Computed values

With a learned potential, quasi-harmonic to first order, on a structure that the potential relaxed and DFT didn't, we obtain for GaLuTe2 in Fd-3m, no. 227 a MLIP-predicted CLTE at T = 300 K, averaged over the three axes of 17.3 10⁻⁶/K, a mean linear thermal expansion coefficient from 300 to 1000 K predicted by a machine-learning potential of 17.6 10⁻⁶/K, a thermodynamic Grüneisen parameter at 300 K computed with a machine-learned interatomic potential of 1.51, a (∂P/∂T)_V at 300 K from a machine-learned interatomic potential of 2.06 MPa/K, an a-axis CTE at 300 K (MLIP) of 17.3 10⁻⁶/K and a linear thermal expansion coefficient along the b axis at 300 K from a machine-learned potential of 17.3 10⁻⁶/K.
With r2SCAN meta-GGA, we obtain for Mg5Sn3 in P4/nmm, no. 129 a magnetic moment per atom of 0.0 μB per atom.
With linear response in PBEsol, we obtain for Li4Na in I4/mmm, no. 139 a total EPC strength of 0.34.
With r2SCAN meta-GGA, we obtain for CsCuMgSe2 in I-4m2, no. 119 an electron effective mass m* of 0.23 m₀.
With r²SCAN+rVV10, we obtain for AlAsSi3 in Cc, no. 9 a computed Kane energy at the minimum direct band gap of 0.32 eV and a computed energy of the absorption threshold above the fundamental gap of 0.73 eV.
Calculations on Cl3KSn in P2_12_12_1, no. 19 with HSE06 hybrid DFT yield a computed band-gap energy of 4.1 eV.
With vdW-DF3-opt2, we obtain for GeH in P6_3/mmc, no. 194 a cell volume per atom of 21 Å3/atom.
With HSE06 hybrid DFT, we obtain for MgO4Rb4Zn in I222, no. 23 a magnetic moment per atom of 0.0 μB per atom.
Calculations on O5Pr4Se in Cm, no. 8 with r2SCAN meta-GGA yield a cell volume per atom of 19 Å3/atom.
Calculations on H2KO4V in Fdd2, no. 43 with r²SCAN, static, by perturbation theory yield a zero-frequency second-order non-linear optical coefficient d of the powder of 2.02 pm/V and a zero-frequency NLO coefficient d for co-polarized fields, maximized over direction of 3.59 pm/V.
With r2SCAN meta-GGA, we obtain for Al3B8W in R-3m, no. 166 a crystal density of 5.63 g/cc, an energy relative to competing phases of 39 meV/atom and a N(E_F) of 0.20 per eV per atom.
With the learned potential PET-MAD, at its own relaxed structure and not DFT's, we obtain for IrLaSe in P2_13, no. 198 a V (MLIP-relaxed) of 22.87 Å3/atom, a ΔE_f (MLIP-only relaxation) of -1.028 eV per atom and an E_hull (ML potential only, no DFT relaxation) of 514 meV/atom.
Calculations on Al2H8KNa in R-3m, no. 166 with r²SCAN+rVV10 yield a crystal density of 1.30 g/cc, an energy relative to competing phases of 7 meV/atom and an energy of cohesion of 2.59 eV per atom.
Calculations on BrGaTe in Pnnm, no. 58 with r²SCAN+rVV10, averaged at 300 K yield an average hole effective mass of 0.80 m₀.
With r2SCAN meta-GGA, we obtain for S5Sr4Yb in I4/m, no. 87 an E_f of -2.4 eV per atom.
With r2SCAN meta-GGA, we obtain for AgIrO3 in Cmcm, no. 63 a computed band-gap energy of 0.0 eV.